First-principles data

1. tetragonal YIr$_4$Ge$_6$(001) slab (I-42m), 8.9 Å slab: rev-vdW-DF2 (remark: doubtful: it includes the strain energy of another functional's geometry) surface formation energy 1.30 J/m²
2. monoclinic CuIn$_3$(010) slab (P2$_1$/m), 3.9 Å slab: r2SCAN meta-GGA surface formation energy 0.84 J/m²
3. L12 TiRh$_3$(111) slab, 6.6 Å slab: r2SCAN meta-GGA surface formation energy 2.39 J/m²
4. orthorhombic WSi$_2$C$_3$(100) slab (Imm2), 6.1 Å slab: DFT (PBEsol) surface formation energy 2.08 J/m²
5. monoclinic Sc$_5$NO$_5$(100) slab (C2/m), 4.7 Å slab: HISS (remark: doubtful: it includes the strain energy of another functional's geometry) surface formation energy 2.72 J/m²
6. monoclinic Cd$_3$Hg$_2$S$_3$Se$_2$(100) slab (C2), 14.1 Å slab: PET-MAD-S 1.6 (machine-learned potential) surface formation energy 0.52 J/m²
7. monoclinic Zr$_3$Au$_2$Zn$_4$(001) slab (C2/m), 7.0 Å slab: HISS (remark: doubtful: it includes the strain energy of another functional's geometry) surface formation energy 1.49 J/m²
8. ZrCuGa (P-6m2), (11-20) surface, 6.2 Å film: HISS (remark: doubtful: it includes the strain energy of another functional's geometry) surface formation energy 2.02 J/m²
9. cubic PtCuAl(110) slab (F-43m), 10.2 Å slab: optB88-vdW (remark: doubtful: it includes the strain energy of another functional's geometry) surface formation energy 1.35 J/m²
10. Al2GaP2As (Imm2), (010) surface, 3.9 Å film: rev-vdW-DF2 (remark: doubtful: it includes the strain energy of another functional's geometry) surface formation energy 0.80 J/m²
11. Ti3Mo2Zn (P4/mmm), (101) surface, 12.0 Å film: DFT (PBEsol) surface formation energy 2.46 J/m²
12. monoclinic MgCu$_2$SiSe$_3$Te(010) slab (Cm), 4.1 Å slab: HSE06 hybrid DFT surface formation energy 0.37 J/m²
13. tetragonal Hf$_3$Zn$_2$(101) slab (P4/mmm), 12.7 Å slab: HSE06 hybrid DFT (remark: doubtful: it includes the strain energy of another functional's geometry) surface formation energy 1.97 J/m²
14. rhombohedral GaAl$_4$AsSb$_4$(11-20) slab (R3m), 6.4 Å slab: vdW-DF3-opt2 (remark: doubtful: it includes the strain energy of another functional's geometry) surface formation energy 0.69 J/m²
15. tetragonal VRh$_2$Ga(100) slab (I4/mmm), 3.9 Å slab: HISS (remark: doubtful: it includes the strain energy of another functional's geometry) surface formation energy 2.08 J/m²
16. orthorhombic LaRhSn$_2$(100) slab (Cmcm), 4.5 Å slab: HSE06 hybrid DFT (remark: doubtful: it includes the strain energy of another functional's geometry) surface formation energy 0.94 J/m²
17. orthorhombic Ag$_2$SnSe$_3$(010) slab (Cmc2$_1$), 3.7 Å slab: DFT (PBEsol) surface formation energy 0.27 J/m²
18. tetragonal ZrNbSn(001) slab (I4/mmm), 15.4 Å slab: r2SCAN+D3(BJ)-ATM surface formation energy 1.49 J/m²
19. hexagonal HfAu$_2$Al(10-10) slab (P6$_3$/mmc), 7.6 Å slab: BEEF-vdW (remark: doubtful: it includes the strain energy of another functional's geometry) surface formation energy 1.53 J/m²
20. monoclinic Zr$_5$S$_2$(001) slab (C2/c), 15.9 Å slab: r2SCAN meta-GGA surface formation energy 1.68 J/m²
21. tetragonal ScZrTaO$_6$(100) slab (P4$_2$nm), 7.2 Å slab: r2SCAN+D3(BJ) surface formation energy 1.52 J/m²
22. monoclinic Nb$_4$W$_3$(010) slab (Cm), 4.8 Å slab: PET-OMAD-S (machine-learned potential) surface formation energy 3.14 J/m²
23. tetragonal HfTaC$_2$(110) slab (P4/nmm), 9.0 Å slab: r2SCAN+SOC (remark: doubtful: it includes the strain energy of another functional's geometry) surface formation energy 1.63 J/m²
24. tetragonal Zr$_5$Cu$_2$Al(100) slab (I4/mmm), 4.3 Å slab: DFT (PBEsol) surface formation energy 1.66 J/m²
25. tetragonal BaCdAsF(100) slab (P4/nmm), 13.1 Å slab: DFT (PBEsol) surface formation energy 0.67 J/m²
26. CaAg2SiSe4 (I222), (100) surface, 14.1 Å film: MS-PBEl (remark: doubtful: it includes the strain energy of another functional's geometry) surface formation energy 0.15 J/m²
27. Ta3Ga2N (P4132), (001) surface, 3.5 Å film: r2SCAN meta-GGA surface formation energy 2.47 J/m²
28. tetragonal TaNb$_5$W$_2$(100) slab (I4/mmm), 6.9 Å slab: DFT (PBEsol) surface formation energy 2.70 J/m²
29. monoclinic Ir$_8$Rh$_2$Co(001) slab (C2/m), 5.8 Å slab: MACE-MPA-0 (machine-learned potential) surface formation energy 2.86 J/m²
30. PtAuAg2 (R-3m), (11-20) surface, 8.4 Å film: r2SCAN+rVV10 (remark: doubtful: it includes the strain energy of another functional's geometry) surface formation energy 1.65 J/m²
31. V2Mo3Cr4 (P-3m1), (10-10) surface, 10.9 Å film: r2SCAN meta-GGA surface formation energy 3.38 J/m²
32. hexagonal Ta$_3$S$_4$(0001) slab (P6$_3$/m), 5.0 Å slab: r2SCAN meta-GGA surface formation energy 1.10 J/m²